{"formula": "γ-InSe", "sg": "R3m, no. 160", "case": "two-dimensional (2D) nanosheet, 2 layers", "xc": "r2SCAN+D3(BJ)", "ionization potential [eV]": 5.9}
{"formula": "Sn2CGe", "sg": "R3m, no. 160", "case": "(11-20) surface plane, 7.7 Å film", "xc": "LDA", "ionization potential [eV]": 4.4}